{"formula": "M-type LuTaO4", "sg": "C2/c", "xc": "r2SCAN", "shortest distance from Ta to another atom [Å]": 1.868}